Calculated properties

compound; theory; remark; segregation energy relative to the same defect in bulk NiAl (negative = favourable) [eV]
diffusion of the pair of substitutional Mg and a vacancy on Ni sites along the Σ5 (310)[001] symmetric tilt grain boundary in CsCl-type NiAl; RPBE; not checked against measurements; -1.94